DFT results

[DFT (r2SCAN)] interface-adjacent H interstitial in the Al2O3/Al0.25Ga0.75N(0001) heterostructure, depth 2.4 Å in amorphous Al2O3 from interface 1 (Ga-polar (0001) Al0.25Ga0.75N/a-Al2O3), q = +1: bonded to 1 O, q = -1: bonded to 3 Al (remark: one site in one model; one charge is only metastable; its depth differs with its charge; the same calculation in HSE06 missed its lab check): energy of the +1/0 transition level relative to the valence-band edge of Al0.25Ga0.75N = 3.95 eV
[HISS] N vacancy near the Si3N4/polar-Al0.25Ga0.75N interfaces, 0.8 Å into the Al0.25Ga0.75N from interface 2 (N-face (000-1) Al0.25Ga0.75N against Si3N4), site bonded to 3 Ga + 1 Si (remark: one site in one model; the same calculation in HSE06 missed its lab check): energy of the +3/+1 transition level relative to the valence-band edge of Al0.25Ga0.75N = 1.14 eV, energy of the +1/0 transition level relative to the valence-band edge of Al0.25Ga0.75N = 3.32 eV, energy of the 0/-1 transition level relative to the valence-band edge of Al0.25Ga0.75N = 3.46 eV